Computed values

Compound  Space group  Theory  Result
KMg6(P3O10)(P2O7)2  P2_1/m  r2SCAN meta-GGA  valence-band hole effective mass at an angle of 7° to the reciprocal axis a* 4.7 m_e; m_h* (7° from c) 8.6 m_e; hole effective mass along the b axis 28 m_e
Na2AmAtO6  R-3  r2SCAN meta-GGA  hole effective mass m_h* in the (001) plane 6.6 m_e; c-axis hole effective mass 12 m_e
Rb2NaVS4  Fddd  r2SCAN+rVV10  hole effective mass along the b axis 2.2 m_e; m*_h,a 2.8 m_e; c-axis hole effective mass 26 m_e
Bi3CuO6  P2/m  r2SCAN meta-GGA  hole effective mass at 21° from the a axis 1.9 m_e; hole effective mass at 21° from the normal to the ab plane 3.1 m_e; hole effective mass along the b axis 5.2 m_e
CsZnCrTe3  P2_1/m  r2SCAN+rVV10  hole effective mass at 10° from [101] 0.33 m_e; hole effective mass along the b axis 1.4 m_e; hole effective mass at 3° from [10−1] 2.1 m_e
C19H15ClN2O  P-1  r2SCAN+rVV10  hole effective mass at 17° from [10−1] 6.7 m_e; hole effective mass m_h* at 12° from [010] 29 m_e
SrCaPo2  R-3m  r2SCAN+rVV10  hole effective mass m_h* in the (001) plane 0.58 m_e; c-axis hole effective mass 0.55 m_e
gadolinium(III) iodate  P2_1/c  r2SCAN meta-GGA  [10−1] hole mass 3.0 m_e; hole effective mass along the b axis 7.6 m_e; valence-band hole effective mass at an angle of 21° to the reciprocal axis a* 7.6 m_e
BaBe2(BO3)F3  P63  r2SCAN meta-GGA  hole effective mass m_h* in the (001) plane 3.4 m_e
Mn2GeTe2F2  P-4m2  r2SCAN meta-GGA  hole effective mass m_h* in the (001) plane 0.44 m_e; c-axis hole effective mass 0.43 m_e
scandium metaphosphate  Cc  r2SCAN meta-GGA  hole effective mass at 13° from the a axis 6.1 m_e; hole effective mass at 13° from the normal to the ab plane 8.5 m_e; hole effective mass along the b axis 37 m_e
KCuScCl6  C2  r2SCAN+rVV10  hole effective mass at 7° from [10−1] 5.1 m_e; hole effective mass along the b axis 34 m_e
β-barium borate  -  r2SCAN meta-GGA  hole effective mass m_h* in the (001) plane 8.1 m_e; c-axis hole effective mass 12 m_e
Ba2ZnBiP  P21/m  r2SCAN+rVV10  hole effective mass along the b axis 0.074 m_e; m_h* (6° from c) 0.55 m_e; valence-band hole effective mass at an angle of 6° to the reciprocal axis a* 1.6 m_e
V3O3(PO4)  R3m  r2SCAN+U  hole effective mass m_h* in the (001) plane 4.9 m_e; c-axis hole effective mass 3.8 m_e
Pb5SeS4  I4/mmm  r2SCAN+rVV10  hole effective mass m_h* in the (001) plane 0.15 m_e; c-axis hole effective mass 0.23 m_e
Li2HfF6  P-31m  r2SCAN meta-GGA  hole effective mass m_h* in the (001) plane 12 m_e; c-axis hole effective mass 3.2 m_e
ZnAl2VO6  C2/c  r2SCAN+U  c-axis hole effective mass 2.1 m_e; hole effective mass along the b axis 27 m_e; m_h* normal to the bc plane 38 m_e
PbNi(SeO4)2  R-3  r2SCAN+U  hole effective mass m_h* in the (001) plane 4.9 m_e; c-axis hole effective mass 12 m_e
nickel(II) carbonate  Pna2_1  r2SCAN+U  c-axis hole effective mass 4.0 m_e; hole effective mass along the b axis 20 m_e; m*_h,a 25 m_e
DyTa7O19  P-6c2  r2SCAN meta-GGA  hole effective mass m_h* in the (001) plane 8.0 m_e; c-axis hole effective mass 11 m_e
RaGa2GeS6  P1  r2SCAN meta-GGA  hole effective mass at 22° from [111] 0.91 m_e; hole effective mass at 23° from [1−11] 2.8 m_e; hole effective mass at 20° from [10−1] 4.5 m_e
HfV2F8  C2/m  r2SCAN+U  c-axis hole effective mass 2.6 m_e
CsCuTe  C2/m  r2SCAN+rVV10  hole effective mass along the b axis 0.17 m_e; m_h* (2° from c) 9.3 m_e; valence-band hole effective mass at an angle of 2° to the reciprocal axis a* 25 m_e